Q: What does RPBE-D3//r2SCAN+rVV10 give for H2Se adsorbed on the clean m-ZrO2(-111) surface (coverage 0.75 per nm², reacted: split into SeH (on Zr) and H (on O), 1 Se-H bond opened) (remark: not checked against measurements; other products may be lower)?
A: The adsorption energy with surface reaction, referenced to the gas-phase molecule (exothermic negative) is -1.28 eV.

Task: estimate the ωB97M-V//r2SCAN+rVV10 result for Br2 adsorbed on the clean m-HfO2(-111) surface (coverage 0.76 per nm², reacted: split into Br (on Hf) and Br (on O), 1 Br-Br bond opened) (remark: not checked against measurements; other products may be lower).
Answer: adsorption energy with surface reaction, referenced to the gas-phase molecule (exothermic negative) -1.27 eV